Simulation summary

Q: What does B3LYP-D4/C-PCM with no outer waters give for aqueous-phase [Ti(C$_{6}$H$_{5}$O)(OH)$_{3}$(H$_{2}$O)] (distorted trigonal bipyramidal, singlet, ligand bound by 1 phenolic O; ligand, in any protonation state: phenolate)?
A: The bond length from Ti to the ligand's phenolic O is 1.846 Å, the min. bond length (Ti-OH) is 1.834 Å, the maximum Ti–OH bond distance is 1.851 Å and the d(Ti–OH2) is 2.308 Å.